Calculated properties

- sublimation 1/2 Al2(C12H26N2O2)2(Me)2(s) → AlC13H29N2O2(g) (C12H26N2O2 has SMILES CN(C)CCN(CC(C)(C)[O-])CC(C)(C)[O-]), molecular crystal, space group P21/c, Z = 2 in the primitive cell: rev-vdW-DF2 (remark: this method missed its lab check on differences between like compounds; this functional's sublimation energies depend on the pseudopotentials) static sublimation energy without vibrational contributions 180.4 kJ mol⁻¹, sublimation enthalpy at 298 K, estimated as the static lattice energy magnitude minus 2RT 175.4 kJ mol⁻¹
- yttrium-doped wurtzite AlN (8.33% of cation sites), no applied stress, one quasirandom Al44Y4N48 supercell, single-domain homogeneous reversal by way of the h-BN-type structure: LDA c-axis spontaneous polarization, half the polarization change on switching 127.7 μC/cm2
- PF3/hydroxylated α-Al2O3(0001), bridging OH density 15.3 nm⁻², not dissociated, surface concentration 0.73E14 cm-2: HSE06-D3//r2SCAN+rVV10 (remark: not checked against measurements) ΔE_ads (negative means binding) -0.49 eV
- 4H-silicon carbide, Ti_Si–V_Si pair, 4H polytype, charge -2, spin 1, on the hexagonal site of Si and the quasi-cubic site of Si, about Cs symmetry, nucleus: Si with 4 C at 1.83 to 1.91 Å, 1.83 Å from the atom with the most spin, mean of 2 alike, the 2nd highest in isotropic coupling's size of 3 such: DD-PBE0 on HSE06 geometries (remark: the isotropic part lacks core polarization) isotropic part of the ²⁹Si hyperfine tensor 11.6 MHz, silicon-29 dipolar hyperfine coupling constant (A∥ − A_iso)/2 -0.43 MHz
- HNMe2 adsorbed on fluorinated bixbyite Y2O3(111), with 3.1 bridging F per nm², not dissociated, surface concentration 0.52E14 cm-2: r2SCAN+rVV10 (remark: not checked against measurements) ΔE_ads (negative means binding) -1.26 eV
- monoclinic HfO2 in P21/c, Si on Hf's site next to interstitial N, charge -1, at a 4-fold site of O, C1 symmetry, local vibrational mode: the highest of 4, mainly a stretch of O-N: r2SCAN (remark: its lab check passed, but had no case like this) Δω_harm (²⁸Si→³⁰Si at defect Si) -0.9 cm^-1, ν_harm(¹⁵N) − ν_harm(¹⁴N) for isotopic substitution of the defect N -13.7 cm^-1, ¹⁶O → ¹⁸O isotope shift of the harmonic frequency for an O atom 1.45 Å from the defect N atom -25.2 cm^-1
- reaction Al(C2H5)2* + TiCpCl3* → Al(C2H5)2Cl* + TiCpCl2* on Al-terminated γ-TiAl(110): harmonic transition-state theory on r2SCAN+rVV10//rev-vdW-DF2 (remark: the same calculation in rev-vdW-DF2 missed its lab check on barriers; the energy of spin polarization is rev-vdW-DF2's; the program warned about an electronic state; only an estimate, as no saddle converged; the slab's lower magnetic state isn't used; a reactant or product has no intact minimum) log10 of the backward rate constant in site⁻¹ s⁻¹ at 300 °C and unit coverages -1.6
- gas-phase dissociation SiMe3(NC4H8) → SiMe2(NC4H8) + CH3, ligand: pyrrolidino: CCSD(T)//ωB97X-D3(BJ) (remark: not checked against measurements) ΔE_diss(0 K) 3.87 eV
- Ti(NH)Br2 adsorbed on N/Ti-terminated TiN(100): RPBE//rev-vdW-DF2 (remark: the same calculation in rev-vdW-DF2 missed its lab check) formation energy ΔEf with respect to solid titanium and gaseous HBr, NH3 and H2 -3.91 eV
- clean (0001) surface of ruthenium, reaction Hf(OtBu)4 → C16H35HfO4* + H* (by C-H scission; Hf(OtBu)4 = tetrakis(tert-butoxo)hafnium) at a full inhibitor layer of acetic acid (bound by AcOH → C2H3O2* + ½ H2; 7.6 per nm²), less one molecule per cell,, 1.57 nm² slab cell, gas phase at 10 Pa: transition-state theory on rev-vdW-DF2//r2SCAN+rVV10 (remark: not checked against measurements; assumes that the H is carried off; with estimated vibrations) common logarithm of the net per-site reaction rate in s⁻¹ at 150 °C, competition from other reactions ignored -23.0, common logarithm of the net per-site reaction rate in s⁻¹ at 250 °C, competition from other reactions ignored -19.7, common logarithm of the net per-site reaction rate in s⁻¹ at 350 °C, competition from other reactions ignored -17.5
- polar o-ZrO2 with 6.25% of the cations replaced by Y and 1.56% of the O sites left vacant as compensation, lattice-matched to the polar phase's (001) plane under -3% biaxial strain, own minimum-energy orientation, cation disorder from a single Zr30Y2O63 SQS: r2SCAN+rVV10 effective CN of Y 6.3, average bond length of Y 2.250 Å, effective CN of Zr 6.6, average bond length of Zr 2.135 Å, effective CN of O 3.4, average bond length of O 2.138 Å
- V_O containing one H in amorphous In_2Ga_1Zn_2O_x, site-averaged: r2SCAN (remark: a learned potential made the glass; not checked against measurements) reaction energy (eV/H) for vacancy filling from gaseous H2, empty q = 0, filled q = +1, Fermi level pinned at the CBM, negative = favorable -0.77 eV, reaction energy (eV/H) for vacancy filling from gaseous H2, empty q = +2, filled q = +1, Fermi level pinned at the CBM, negative = favorable -0.43 eV
- isolated neutral Y–Re atom pair, lowest-energy state found, with respect to the isolated atoms: scalar-relativistic CCSD(T) (remark: not checked against measurements) pair potential V(r) at r = 0.7 Å 1015.7 eV, pair potential V(r) at r = 0.8 Å 607.4 eV, pair potential V(r) at r = 0.9 Å 368.1 eV, pair potential V(r) at r = 1 Å 224.6 eV
- isolated neutral H–Na atom pair, lowest state identified, negative values mean the sodium end is negative: scalar-relativistic r2SCAN dipole moment at a separation of 1.2 Å 4.70 D, dipole moment at a separation of 1.3 Å 4.96 D, dipole moment at a separation of 1.4 Å 5.21 D
- CO2 on the (0001) face of hydroxylated hexagonal La2O3 with 10.0 OH/nm², not dissociated, surface concentration 0.83E14 cm-2: r2SCAN+rVV10 (remark: one of several forms of this termination; the surface is metastable, as it has a lower form; a bond of the surface opens) deformation energy of the substrate 1.21 eV, energy cost of distorting the adsorbate from its free geometry to its adsorbed geometry 2.55 eV, interaction energy of the deformed adsorbate and surface -5.29 eV, nonlocal vdW term of the adsorption energy -0.23 eV, ΔZPVE upon adsorption 0.05 eV, highest harmonic wavenumber of the adsorbate 1610 cm^-1
- a-InGaZnO (In:Ga:Zn = 4:2:3), Ga atom (neighbours O at 1.82, 1.87 and 1.94 Å; nearest metal Zn at 2.88 Å; 1.89 Å from the defect) with the most spin in its sphere at an O vacancy (charge +1; the missing O was bonded to 1 In, 1 Ga and 1 Zn; nearest metals Ga at 1.9 Å, Zn at 2.3 Å, In at 2.6 Å, Zn at 3.0 Å and In at 3.5 Å): LAK on r2SCAN geometries (remark: not checked against measurements; a learned potential made the glass; it may ionize in a larger cell; the isotropic part lacks core polarization; this form is never the stable one in HSE06) isotropic component of the ⁶⁹Ga hyperfine coupling tensor 2942 MHz, smallest-magnitude ⁶⁹Ga A-tensor principal value 2861 MHz, ⁶⁹Ga hyperfine tensor eigenvalue of second-largest magnitude 2861 MHz, largest-magnitude principal value of the ⁶⁹Ga hyperfine tensor 3105 MHz